Simulation summary

1. missing oxygen atom in amorphous Ga-Zn oxide with an Ga-to-Zn atomic ratio of 1:1, 162-atom model no. 4: HISS + transition-state theory with r2SCAN prefactors (remark: a learned potential made the glass; not checked against measurements; corrected for the glass's own relaxation) lg(D / cm² s⁻¹) at 100 °C for q = +2 -30.6, lg(D / cm² s⁻¹) at 200 °C for q = +2 -24.2, lg(D / cm² s⁻¹) at 300 °C for q = +2 -20.0, lg(D / cm² s⁻¹) at 400 °C for q = +2 -17.1
2. bare Cu(111), (ethylcyclopentadienyl)(pyrrolyl)ruthenium adsorbed, 0.88 nm² cell, gas at 10 Pa: transition-state theory on rev-vdW-DF2//r2SCAN+rVV10 (remark: this method missed its lab check on desorption; a lower, reacted state exists; crowded by its periodic images) lg θeq for molecular adsorption at 250 °C, with no reactions considered -2.2
3. gaseous FeOF2⁻, sextet, anion of: difluorooxoiron: ωB97M-V//ωB97X-D3(BJ) (remark: the quartet is spin-contaminated, so the true gap may differ much) Eel(quartet) − Eel(sextet) 0.30 eV
4. adjacent Se vacancies in the same plane of free-standing monolayer 1T-ZrSe2: DFT-HSE06 (remark: a shallow level, mostly set by the cell's size; depends on the cell's size; an unsure charge correction; such values missed their lab check) E(2+/1+) - E_VBM 0.78 eV, E_CBM - E(2+/1+) 0.43 eV, ε(+2/+1) − E_vac -5.40 eV
5. a-InGaO (In:Ga = 3:1), In atom (bonded to 6 O at 2.11 to 2.34 Å), defect-free, melt-quenched sample 3: DFT-r2SCAN (remark: such values missed their lab check, which had only other elements; a learned potential made the glass) quadrupole coupling constant C_Q of ¹¹⁵In -160 MHz, asymmetry ηQ of the quadrupole coupling tensor 0.41
6. acetylacetone (enol) adsorbed on bare Si0.5Ge0.5(100), with buckled dimers (p(2×2)), intact molecule, surface coverage 0.82 nm^-2: HSE06-D3//r2SCAN+rVV10 (remark: the same calculation in r2SCAN+rVV10 missed its lab check; one random arrangement of the alloy) adsorption energy, negative when adsorption is favourable -2.08 eV
7. clean W(110) surface, Cl atom (in Cl3MoO; bonded to Mo, and to 3 W of the surface) of the adsorbed product of the step MoOCl4 → MoOCl3* + Cl*, coverage = 0.88/nm2: RPBE ΔSCF on r2SCAN+rVV10 geometries (remark: not checked against measurements; not fully relaxed in its magnetic state; the product may have lower forms) Cl 2p3/2 core-electron binding energy shift (ΔCEBE) relative to Cl bound to Mo in an isolated MoOCl4 molecule once the adsorbate-free substrate's work function is added -1.35 eV
8. ZnGaInO4 (space group P2/m, monoclinic), magnesium atom occupying a zinc lattice site paired with zinc on the gallium site, Ga and Zn ordered in rows, charge 0, spin 1/2, about C1 symmetry, nucleus: In with 6 O at 2.16 to 2.21 Å, 4.61 Å from the atom with the most spin: DD-PBE0 on HSE06 geometries (remark: the isotropic part lacks core polarization) isotropic part of the ¹¹⁵In hyperfine interaction -11.9 MHz, ¹¹⁵In anisotropic HF coupling A_aniso (A∥ = A_iso + 2A_aniso) 0.45 MHz
9. SiH2I adsorbed on Si-terminated PtSi(011) (axes b < a < c) precovered with 3.8 CH2CHCH2 per nm², slab cell with a surface area of 1.58 nm²: rev-vdW-DF2 shortest silicon-silicon bond from adsorbate to surface 2.36 Å, Si–H bond length in the adsorbate 1.49 Å, Si–I bond length in the adsorbate 2.51 Å
10. gas-phase reaction Ti(NiPr2)4 → TiH(NiPr2)3 + iPrN=CMe2: transition-state theory on PBE0-D3(BJ) (remark: not checked against measurements) log10[k∞(200 °C)/s⁻¹] -7.7, log10[k∞(300 °C)/s⁻¹] -3.9, log10[k∞(400 °C)/s⁻¹] -1.3
11. neutral Te atom interacting with a neutral Lu atom in vacuum, lowest-lying state found, classical elastic scattering, repulsive part of the interaction, Lu initially at rest, vs. Te lab kinetic energy: scalar-relativistic r2SCAN (remark: not checked against measurements) nuclear stopping cross-section Sn(E) at E = 173 eV 478 eV Å², nuclear stopping cross-section Sn(E) at E = 519 eV 915 eV Å², nuclear stopping cross-section Sn(E) at E = 1729 eV 1730 eV Å², nuclear stopping cross-section Sn(E) at E = 5188 eV 2920 eV Å²
12. Si (space group Fd-3m), N on Si's site at the 30° Shockley partial, Burgers vector 1/6⟨112⟩, line along ⟨110⟩, glide plane (111), core structure: glide set, with its core atoms paired along the line, one defect per 15.4 Å of line: HSE06 on r2SCAN geometries (remark: the same calculation in r2SCAN missed its lab check) dislocation binding energy for a Fermi level 0.16 eV above the valence band maximum, positive if attractive 1.15 eV, dislocation binding energy for a Fermi level 1.11 eV above the valence band maximum, positive if attractive 1.09 eV
13. β-ZrF4(-111) slab, reaction Zr(hfac)4* → Zr vacancy + Zr(hfac)4(g) at a top Zr atom (originally bonded to 6 F), 1.80 nm² slab cell: r2SCAN+rVV10 (remark: not checked against measurements; crowded by its periodic images) energy change on desorption of the etch product 1.21 eV
14. PdAsSe (space group P213), r2SCAN structure: r2SCAN + Boltzmann transport with a constant mean free path (remark: not checked against measurements) orbital MR (B ⊥ I, Bλ = 100 T nm, three-axis average) 1.6 %, orbital MR (B ⊥ I, Bλ = 1000 T nm, three-axis average) 44 %, orbital Δρ/ρ (B ∥ I, three-axis average, Bℓ = 100 T nm) 0.55 %, orbital Δρ/ρ (B ∥ I, three-axis average, Bℓ = 1000 T nm) 13 %
15. gaseous LaCl3(PH3), name: trichloro(phosphine)lanthanum: ωB97M-V//ωB97X-D3(BJ) energy change of the cation on relaxation from the neutral geometry -1.60 eV, change in anion energy upon geometry optimization from the neutral structure -0.55 eV
16. RuAl (space group Pm-3m), Pt on Al's site at the antiphase boundary on (110), with a shift of 1/2[1-11], after sliding sideways from the ideal structure: RPBE on r2SCAN geometries (remark: not checked against measurements) segregation energy at the site closest to the fault plane (negative = bound) -0.422 eV
17. dissociation of adsorbed COH into adsorbed OH and adsorbed atomic carbon on the Si-terminated (111) surface of C54 TiSi2: r2SCAN+rVV10//rev-vdW-DF2 (remark: the same calculation in rev-vdW-DF2 missed its lab check) transition-state energy relative to the adsorbed reactant 0.27 eV
18. an isolated pair of neutral Ga and Se atoms, lowest electronic state found, relative to the separate atoms: scalar-relativistic MP2 (remark: not checked against measurements) pair interaction energy at an interatomic distance of 0.25 Å 10696.0 eV, pair interaction energy at an interatomic distance of 0.6 Å 937.0 eV, pair interaction energy at an interatomic distance of 0.7 Å 542.8 eV, pair interaction energy at an interatomic distance of 0.8 Å 303.5 eV, pair interaction energy at an interatomic distance of 0.9 Å 176.8 eV, pair interaction energy at an interatomic distance of 1 Å 107.2 eV
19. clean Ru(0001) surface, reaction C2F3O2* → CF3* + CO2 at a full inhibitor layer of CF3COOH (bound by CF3COOH → C2O2F3* + ½ H2; 6.3 per nm²), in-plane cell area 1.57 nm²: RPBE//r2SCAN+rVV10 (remark: r2SCAN+rVV10 missed its lab check on layers' densities and losses; other bonds change too) activation energy Ea 2.54 eV, overall reaction energy to the desorbed, non-interacting products -1.37 eV
20. gaseous MoOF4, name: tetrafluorooxomolybdenum: ωB97M-V//ωB97X-D3(BJ) O 2p weight in the hole orbital created by vertical ionization 62 %, F 2p weight in the hole orbital created by vertical ionization 30 %, Mo 4d weight in the hole orbital created by vertical ionization 6 %, RMS radius of the vertically ionized orbital 1.5 Å
21. Sc-doped polar orthorhombic ZrO2 (Pca2₁) with Sc on 6.25% of cation sites and charge-compensating vacancies on 1.56% of O sites, ε = +2% (biaxial), (001) film, Zr30Sc2O63 SQS supercell, uniform P reversal, spacer and polar layers trading places: r2SCAN+rVV10 mean anion displacement relative to the cations 0.492 Å, path-averaged dynamical charge of the anion -1.88 e
22. reaction NO* → N* + O* on Ni/Si-terminated NiSi(010) (axes b < a < c): harmonic transition-state theory on rev-vdW-DF2 (remark: this method missed its lab check on barriers) log10(kf/s⁻¹) at 200 °C 11.2, log10(kf/s⁻¹) at 300 °C 11.6, log10(kf/s⁻¹) at 400 °C 11.9, log₁₀(k_−1/s⁻¹), reverse step, per site with θ = 1 for each reacting adsorbate, T = 300 °C -15.0
23. a-InGaO (In:Ga = 1:1), O atom (bonded to 2 In and 1 Ga; 2.80 Å from the defect) at an O vacancy (charge 0; the missing O was bonded to 3 Ga; nearest metals Ga at 1.5 Å, Ga at 1.7 Å, Ga at 2.5 Å, In at 3.0 Å and Ga at 3.3 Å): HSE06 on r2SCAN geometries (remark: such values missed their lab check; a learned potential made the glass; the sign means little, as η is near 1) ¹⁷O C_Q 4.23 MHz
24. a-InGaZnO (In:Ga:Zn = 4:2:3), In atom (bonded to 5 O at 2.09 to 2.25 Å), defect-free, melt-quenched sample 6: r2SCAN with semicore states (remark: such values missed their lab check, which had only other elements; a learned potential made the glass) quadrupole coupling constant C_Q of ¹¹⁵In -179 MHz
25. low quartz (SiO2), fluorine atom occupying an oxygen lattice site paired with an oxygen vacancy, charge 0, spin 1/2, about C1 symmetry, nucleus: Si with 3 O at 1.62 to 1.63 Å and 1 Si at 2.40 Å, 2.4 Å from the atom with the most spin: DFT-HSE06 (remark: the isotropic part lacks core polarization) ²⁹Si HFC Axx (principal value of smallest magnitude) -234 MHz, ²⁹Si A-tensor principal component of second-largest magnitude -236 MHz, largest-magnitude principal component of A(²⁹Si) -271 MHz
26. Re at the Σ9 (221)[1-10] symmetric tilt grain boundary in bcc Mo, one solute atom per 0.89 nm²: DFT-PBEsol (remark: the same calculation in r2SCAN missed its lab check) segregation energy at the most stable site, relative to a substitutional site in bulk Mo (negative = favorable segregation) -0.48 eV
27. hydroxylated α-Al2O3(0001) (15.3 bridging OH/nm²), surface O atom (bonded to H and Al, and to Al of the adsorbate; donating 2 H bonds to O; 0.3 Å above the adsorbate-free surface's top heavy atom) beside intact adsorbed AlCl3, coverage = 0.73/nm2: HSE06 ΔSCF on r2SCAN+rVV10 geometries (remark: its lab check passed, but had no case like this) EB(O 1s) (adsorbate-free surface E_vac = 0, calibrated to one experimental line) 536.71 eV, O 1s BE shift from the substrate signal 2.56 eV
28. F on O's site in amorphous In-Ga-Zn oxide (In:Ga:Zn = 10:1:1), at an O site originally bonded to In at 2.09 Å, In at 2.15 Å, In at 2.18 Å, Fermi level at the conduction band minimum, against ½F2 and ½O2: DD-PBE0 (remark: a learned potential made the glass; not checked against measurements; one site in one model) formation energy in charge state +1 -1.13 eV
29. wurtzite ZnO with Be on 16.7% of the cation sites, stress-free, one quasi-random Zn40Be8O48 cell: HSE06 on r2SCAN+rVV10 geometries (remark: this method missed its lab check) calculated energy gap (counting any defect levels) 3.10 eV
30. Yb-doped polar orthorhombic ZrO2 (Pca2₁) with Yb on 12.5% of cation sites and charge-compensating vacancies on 3.12% of O sites, zero stress, one Zr28Yb4O62 SQS supercell, coherent switching path through the t-phase: DFT-r2SCAN (remark: the same calculation in r2SCAN+rVV10 missed its lab check; real films switch at far lower fields) ideal coercive field from the steepest point of the switching energy profile, forward 6.0 MV/cm, backward-switching intrinsic Ec, from the steepest gradient of the energy–polarization path 6.8 MV/cm
31. a-InGaZnO (In:Ga:Zn = 1:1:4), O atom (bonded to 2 In and 2 Zn; to 2 In and 1 Zn without the defect; 2.69 Å from the defect) at interstitial H (charge -1; as H on metal; nearest metals Zn at 1.7 Å, In at 1.9 Å, Zn at 2.5 Å, In at 2.9 Å and Zn at 3.2 Å): LAK on r2SCAN geometries (remark: such values missed their lab check; a learned potential made the glass; usually not the lowest form at this charge) ¹⁷O C_Q -1.88 MHz
32. NaCl-type AlN with zinc substituting for 8.33% of the cations and oxygen for 8.33% of the anions, no applied stress, one SQS realization with cell contents Al44Zn4N44O4: HSE06 on r2SCAN+rVV10 geometries (remark: the same calculation in r2SCAN+rVV10 missed its lab check) energy difference from the wurtzite phase, E − E_wurtzite 323.5 meV per formula unit